Calculated properties

Q: What does r2SCAN+rVV10 give for the band of the symmetric C-H stretch of CH3 bonded to C (2 modes per cell) at the reacting site after the step O-H* + Hf(MeCp)2Me(OMe) → O-Hf(MeCp)2(OMe)* + CH4 on hydroxylated α-cristobalite SiO₂(101) (single silanols, 4.9 OH/nm²) (computational cell 1.6 nm² in area) (remark: the product may have lower forms)?
A: The average length of the bonds undergoing the stretching vibration is 1.094 angstrom and the bond-projected interatomic force constant in Cartesian coordinates is 29.7 eV/Å².

Q: What does r2SCAN+rVV10 give for the band of the O-C stretch of CH3 bonded to O (mixed with the skeletal bend at Si bonded to C, two O and Si; 3 modes per cell) at the reacting site after the step Si-H* + Si(nPr)(OMe)3 → Si-Si(nPr)(OMe)2* + MeOH on H-saturated Si(100)-2×1 (two H per dimer, one on each Si) (computational cell 1.2 nm² in area) (remark: the product may have lower forms)?
A: The average length of the bonds undergoing the stretching vibration is 1.421 angstrom, the bond-projected interatomic force constant in Cartesian coordinates is 20.5 eV/Å² and the fraction of the band's vibrational character from the assigned motion is 38 %.

Q: What does r2SCAN+rVV10 give for the band of the N-H stretch of hydrogen-bonded NH2 bonded to two Si (the lower in wavenumber of 2 such; one mode per cell) at the reacting site before the step N-MoF5* + NH3 → N-MoF4(NH2)* + HF (earlier: MoF6 binds at N-H and loses F as HF; one surface proton had also moved) on β-Si₃N₄(0001) with 6.0 NH₂/nm² and 6.0 NH/nm² (computational cell 1.5 nm² in area)?
A: The average length of the bonds undergoing the stretching vibration is 1.049 angstrom, the bond-projected interatomic force constant in Cartesian coordinates is 28.6 eV/Å² and the length of the H···N hydrogen bond is 1.95 angstrom.

Task: estimate the rev-vdW-DF2 result for the band of the Hf-Cl stretch of Cl bonded to Hf (mixed with the skeletal bend at Hf bonded to three Cl and three O; skeletal bend at Hf bonded to Cl and six O; one mode per cell) at the reacting site before the step O-HfCl3* + H2O → O-HfCl2(OH)* + HCl (earlier: HfCl4 binds at O-H and loses Cl as HCl) on HfO₂(1̄11) (monoclinic, hydroxylated, terminal OH 2.3/nm², bridging OH 2.3/nm²) (computational cell 1.3 nm² in area).
Answer: average length of the bonds undergoing the stretching vibration 2.356 angstrom

Task: estimate the rev-vdW-DF2 result for the band of the O-H stretch of weakly hydrogen-bonded OH bonded to Al (6 modes per cell) on (101̄0) surface of AlN with one OH group bonded to each outermost aluminum and one hydrogen atom to each outermost nitrogen (computational cell 0.9 nm² in area).
Answer: average length of the bonds undergoing the stretching vibration 0.976 angstrom

Task: estimate the PBEsol result for the band of the Al-F stretch of F bonded to two Al (mixed with the skeletal bend at Al bonded to three F and three O; motion of the slab's own bonds; 20 modes per cell) on fluorinated α-Al2O3(0001), with 15.3 bridging F per nm² (computational cell 1.4 nm² in area).
Answer: average length of the bonds undergoing the stretching vibration 1.765 angstrom

Q: What does rev-vdW-DF2 give for the band of the Ge-H stretch of GeH bonded to three Ge (one mode per cell) at the reacting site before the step Ge-H* + SiMe3(NMe2) → Ge-NMe2* + SiHMe3 on H-saturated Ge(100)-2×1 (two H per dimer, one on each Ge) (computational cell 1.3 nm² in area)?
A: The average length of the bonds undergoing the stretching vibration is 1.557 angstrom.

Q: What does rev-vdW-DF2 give for the band of the Ru-O stretch of O bonded to Mo and Ru (one mode per cell) at the reacting site after the step MoO2Cl2 → MoOCl2* + O* on Ru(0001) with no preadsorbed species (computational cell 1.0 nm² in area) (remark: the product may have lower forms)?
A: The average length of the bonds undergoing the stretching vibration is 2.110 angstrom.

Task: estimate the PBEsol result for the band of the Si-H stretch of SiH bonded to three C (5 modes per cell) at the reacting site before the step Si-H* + HfCl4 → Si-HfCl3* + HCl on 4H-SiC(0001) with each surface Si atom singly terminated by hydrogen (computational cell 1.0 nm² in area).
Answer: average length of the bonds undergoing the stretching vibration 1.505 angstrom